{"compound": "AgO4Re", "space_group": "I41/a, #88", "system": "(136) face", "method": "r²SCAN+rVV10", "surface energy per unit area [J/m^2]": 0.50}
{"compound": "Bi12SbO20", "space_group": "I23", "method": "DFT (r2SCAN)", "net magnetic moment μ [Bohr magnetons per atom]": 0.00}
{"compound": "Na4Si23", "space_group": "Pm-3n", "system": "(210) surface", "method": "DFT (r2SCAN)", "surface energy per unit area [J/m^2]": 0.86}
{"compound": "BaSb3O6", "space_group": "R-3", "method": "DFT (r2SCAN)", "spectral width of the hyperbolic region [eV]": 0.00, "C*_ab": 5, "L*": 40, "colour coordinate a*": 5, "CIELAB b*": -1.3, "solar absorptance α_s (flat surface) [%]": 84}
{"compound": "AgAsO2", "space_group": "C2", "method": "DFT (r2SCAN)", "shear modulus [GPa]": 17, "Young's modulus E [GPa]": 45}
{"compound": "Co2Dy3Ge4", "space_group": "C2/m, #12", "method": "DFT (r2SCAN)", "remark": "4f moments left out", "largest site-resolved magnetic moment [μ_B]": 1.19, "magnetisation μ_0M [T]": 0.00, "Fermi-level spin polarization magnitude [%]": 0.00, "ferromagnetic stabilization energy relative to the lowest competing magnetic order [meV per magnetic atom]": -21}
{"compound": "ThRu3C", "space_group": "Pm-3m", "method": "DFT (r2SCAN)", "D_calc [g/cm3]": 12.18, "energy relative to the most stable decomposition products [meV/atom]": -37, "cohesive energy [eV/atom]": 6.79, "density of states at the Fermi level [per eV per atom]": 0.38}
{"compound": "Ta2N", "space_group": "P-3m1", "system": "(01-13) surface", "method": "DFT (r2SCAN)", "surface energy per unit area [J/m^2]": 2.73}
{"compound": "ScNb2C3", "space_group": "P-3m1", "method": "DFT (r2SCAN)", "shear modulus [GPa]": 194, "Young's modulus E [GPa]": 465}
{"compound": "MgCdO2", "space_group": "R-3m", "method": "hybrid DFT (HSE06)", "remark": "or more", "smallest HSE06 direct gap between the first and second conduction bands near the band edge [eV]": 3}
{"compound": "In3O6Sn", "space_group": "R-3, #148", "method": "hybrid DFT (HSE06)", "D_calc [g/cm3]": 6.90, "energy relative to the most stable decomposition products [meV/atom]": 124}
{"compound": "C2CaCdO6", "space_group": "R-3, #148", "system": "(10-14) face", "method": "DFT (r2SCAN)", "surface energy per unit area [J/m^2]": 0.50}
{"compound": "Mo2N", "space_group": "I41/amd", "method": "DFT (r2SCAN)", "calculated E_g [eV]": 0.00, "experiment": "Mo2N (phase not stated): band gap 0 eV (a metal, no gap)"}
{"compound": "AlSiZr2", "space_group": "Amm2, #38", "method": "DFT (r2SCAN)", "electron–phonon coupling constant times mean square phonon energy [meV²]": 172.4, "r2SCAN logarithmically averaged phonon energy ħω_log [meV]": 21.0}
{"compound": "rhombohedral Bi", "method": "r²SCAN+rVV10", "D_calc [g/cm3]": 9.77, "energy relative to the most stable decomposition products [meV/atom]": 0, "cohesive energy [eV/atom]": 2.55, "density of states at the Fermi level [per eV per atom]": 0.07, "experiment": "density 9.8 g/cm³ (native bismuth), cohesive energy 2.17 eV per atom (trigonal)"}
{"compound": "InK2NaSb2", "space_group": "Cmce, #64", "method": "r²SCAN+rVV10 with independent particles and HSE06's gap, where absorption reaches 1 per μm", "absorption onset (α = 1 μm⁻¹) [eV]": 1.40}
{"compound": "Cu2MgSiSe4", "space_group": "Pmn21", "method": "r²SCAN, for one domain at 0 K", "unsigned longitudinal piezoelectric modulus d in the c direction [pC/N]": 3.0}
{"compound": "VCo", "space_group": "Pm-3m", "system": "(211) surface", "method": "DFT (r2SCAN)", "surface energy per unit area [J/m^2]": 3.04}
{"compound": "Ni3RhZn4", "space_group": "Pmmm, #47", "method": "DFT (r2SCAN)", "net magnetic moment μ [Bohr magnetons per atom]": 0.00}
{"compound": "CEr2N6Si4", "space_group": "P21/c, #14", "method": "DFT (r2SCAN)", "ε_elec from r2SCAN": 5.19}
{"compound": "In5P3S3", "space_group": "Pmm2, #25", "method": "DFT (r2SCAN)", "position of the strongest Raman peak above 50 cm⁻¹ [cm⁻¹]": 96, "differential Raman cross-section per unit volume of the most intense peak above 50 cm⁻¹ [10⁻⁹ per cm and steradian]": 1979.5, "total Raman dS/dΩ (non-LO modes with ω > 50 cm⁻¹) [10⁻⁹ per cm and steradian]": 4646.9, "fraction of the total integrated Raman intensity in the strongest peak [%]": 43, "maximum phonon frequency ω_max at the Gamma point (no NAC) [cm⁻¹]": 370}
{"compound": "Bi3TeY4", "space_group": "I4/mmm, #139", "method": "DFT (r2SCAN)", "charge-current spin polarization P_j (majority spin positive) [%]": 0.00, "smallest principal value of the plasma frequency tensor [eV]": 3.27, "largest principal plasma frequency [eV]": 3.34, "resistivity–mean free path product [10⁻¹⁶ Ω m²]": 32.0, "resistivity times electron mean free path along the axis where the product is smallest [10⁻¹⁶ Ω m²]": 30.8, "ρλ along the worst axis [10⁻¹⁶ Ω m²]": 34.9}
{"compound": "Mn3Na2O7", "space_group": "P-1, #2", "method": "hybrid DFT (HSE06)", "calculated E_g [eV]": 3.45}
{"compound": "CrO12P3TiZn", "space_group": "R3c, #161", "method": "r²SCAN+U", "remark": "the magnetic order is undecided", "net magnetic moment μ [Bohr magnetons per atom]": 0.17}